| formula | case | method | remark | dTS(C–H) of the bond cleaved in the reaction [Å] | minimum possible magnitude of the transition state's imaginary frequency [cm-1] | ZPE(TS) − ZPE(separated reactants) [eV] |
|---|---|---|---|---|---|---|
| pristine Mo(110) | reaction CoCp(CO)2 → C7H4CoO2* + H* (by C-H scission; CoCp(CO)2 = dicarbonyl(cyclopentadienyl)cobalt), A = 1.12 nm² per cell | r2SCAN+rVV10 | - | 1.47 | 900 | -0.32 |
| bare cubic TaN(100), distorted | reaction SiMe3(NMe2) → C5H14NSi* + H* (by C-H scission, on the surface's metal atoms; SiMe3(NMe2) = (dimethylamino)trimethylsilane), 1.54 nm² cell | r2SCAN+rVV10 | a structure isn't fully relaxed; the ideal slab's distortion is peculiar to this cell | 1.45 | 1114 | -0.08 |